First-principles data

NiAs-type scandium monotelluride in P63/mmc; GGA-PBEsol; formation energy from the elements -1.23 eV/atom
K3AuC14 in P2, wavelength: 633, thickness: 10; PBEsol, from the optical spectrum; Drude plasma frequency 2.70 eV